DFT results

Calculations on tetragonal In2NTi6 in P4/mmm with BLYP yield an enthalpy of formation of -0.52 eV atom⁻¹.
With r2SCAN+SOC, we obtain for orthorhombic C2Hf3N3Ti2(010) in Imm2 (slab thickness = 8.9 Å) a work function φ of 2.76 eV.